(001) surface of Ge-containing Si at +1% strain and a relative Sb chemical potential of −0.2 eV by r²SCAN → surface-clearing potential -1.10 eV, distance in μ from phase coexistence 0.89 eV, seg. energy -0.0493 eV